Calculated properties

| Formula | Symmetry | System | Theory | Remark | Result |
|---|---|---|---|---|---|
| h-boron nitride | #194 | nearest-neighbor Va_N–Be_B pair, at the measured lattice, charge 0, atom: Be with 2 N at 1.56 Å, part of the defect | r2SCAN ΔSCF | such values missed their lab check, which had only other elements; functionals differ on Be's initial-state shifts | initial-state Be 1s binding-energy shift with respect to the Be_B defect with charge -1 3.11 eV; final-state relaxation contribution to the Be 1s BE shift (reference: Be on the B sublattice at charge -1) -0.31 eV |
| α-cristobalite SiO2(101) with 4.9 single silanols per nm² | - | band of the free N-H stretch of hydrogen-bonded NH2 bonded to Mo (one mode per cell) at the reacting site after the step O-MoOCl3* + NH3 → O-MoOCl2(NH2)* + HCl (earlier: MoOCl4 binds at O-H and loses Cl as HCl), 1.6 nm² cell | rev-vdW-DF2 | not checked against measurements; the product may have lower forms | infrared band strength per cell for out-of-plane polarisation 21 km/mol |
| fully H-passivated 4H-SiC(000-1) surface, with one H bonded to every outermost C atom | - | etch step (*Si)3CH + F(g) → (*Si)3C• + HF(g) (F• taking H), 0.98 nm² surface cell | HSE06-D3(BJ)//r2SCAN+rVV10 | not checked against measurements; on the hexagonally stacked one of this polytype's two terraces | reaction energy at infinite separation of both reactants and products -1.49 eV; reaction energy from the separated reactants to the adsorbed products, before desorption -1.91 eV; energy of the desorbed gaseous product relative to its adsorbed state 0.41 eV |
| three-Ga-backed As dangling-bond trap near the HfO2-on-GaAs(110) interface | - | 1.2 Å into the GaAs from interface 2, the lower (110) face of GaAs against HfO2, total charge 0, reaction: As• + NH3 → As-NH2 + H | r2SCAN + transition-state theory with a kT/h prefactor | one path at one site in one model; the released atom ends up bonded, not free; more than one step, with one saddle converged; not checked against measurements | log10 of the ZPE-corrected forward rate constant in s⁻¹ at 125 °C -13.7; log10 of the ZPE-corrected forward rate constant in s⁻¹ at 400 °C -2.6 |
| zircon-type hafnium silicate | - | nearest-neighbor Si_Hf–La_Hf pair, charge -1, atom: Si with 5 O at 1.72 to 1.84 Å, part of the defect | PBEsol ΔSCF on r2SCAN geometries | such values missed their lab check; the frozen core may make Si's shifts 10 to 20% too large | change in silicon 2p binding energy from its perfect-crystal value 1.94 eV |
| silicon (100) (clean p(2×2) asymmetric-dimer starting surface, HBr uptake 5.1 nm⁻²) | - | recoil ejection of SiH2 from the surface, 1.18 nm² cell, 0 K, initial velocity along the outward normal given to the whole SiH2 unit, which is anchored by 2 Si-Si bonds and whose Si sits 2.05 Å below the top atom | r2SCAN molecular dynamics | not checked against measurements | est. post-escape outward K.E. of SiH2 (recoil energy 6.18 eV) 0.11 eV; est. post-escape outward K.E. of SiH2 (recoil energy 7.53 eV) 1.78 eV |
| B-Nb2O5 | C2/c | interstitial Cr | HSE06 | a lower state may be missing; less sure for a partly filled d or f shell; an unsure finite-size correction; the host's gap is unsure; this method missed its lab check | (6+/5+) level relative to the valence band maximum 0.39 eV; (6+/5+) level's depth below the conduction band minimum 3.69 eV |
| Mo diffusion along the symmetric tilt grain boundary of hcp Ru with boundary plane (10-11) and tilt axis [1-210] | - | - | RPBE | the same calculation in r2SCAN missed its lab check | Arrhenius activation energy for diffusion along [1-210], including any point-defect formation term 3.64 eV; Arrhenius activation energy for diffusion along [10-1-2], including any point-defect formation term 4.29 eV; activation energy in the easiest direction minus the bulk value -1.26 eV; activation energy of the triple product sδD_gb minus that of bulk diffusion (easiest direction) -1.47 eV |
| normal Ge–Ge bond carrying an added N atom close to the Ge(001)/GeO2 interface | - | at a depth of 1.1 Å in the Ge from interface 1 | HISS | one site in one model; a nearby site is lower; a lower state of another sort isn't counted; not checked against measurements | binding energy Eb with respect to a free N atom (EF at the Ge CBM, Eb > 0 if bound) 3.40 eV |
| InAs (space group F-43m) doped with 2.8×10²⁰ cm⁻³ Hg occupying 1.56% of the In sublattice | - | non-SOC calculation, ordered array of charge-neutral dopants, undoped r2SCAN+rVV10 cell parameters | r²SCAN | not checked against measurements | valence band maximum relative to the Fermi level 0.111 eV; depth of the Fermi level below the CBM 0.192 eV |
| Si0.5Ge0.5(100)-(2×1) with its dimer atoms each bearing one Cl | - | etch step H(g) → H (on the site's own Si), with the surface's Si-Ge parted (the first reaction of H• near the Si-Ge back bond of (*Ge)(*GeCl)(*Si)SiCl), 1.22 nm² surface cell | RPBE//r2SCAN+rVV10 | r2SCAN+rVV10 missed its lab check on barriers; another bond may react more easily; one random arrangement of the alloy; semilocal DFT tends to lower or remove radicals' barriers; the saddle may be that of another motion | barrier height measured from the adsorbed state 0.05 eV; ΔETS (relative to the separated reactants) 0.14 eV; reverse barrier 1.15 eV; effective barrier, defined as the largest rise from any state to a later state 0.14 eV |
| the gas-phase protolysis NbH3Cl2 + H2 → NbH4Cl + HCl | - | - | collision-limit rate theory on CCSD(T)//ωB97X-D3(BJ) | the same calculation in ωB97M-V missed its lab check on rates; no saddle was found, and the real rate may be far lower | upper bound on log10(k∞/cm³ molecule⁻¹ s⁻¹) at 100 °C -36.4; upper bound on log10(k∞/cm³ molecule⁻¹ s⁻¹) at 200 °C -30.3; upper bound on log10(k∞/cm³ molecule⁻¹ s⁻¹) at 300 °C -26.3; upper bound on log10(k∞/cm³ molecule⁻¹ s⁻¹) at 400 °C -23.5 |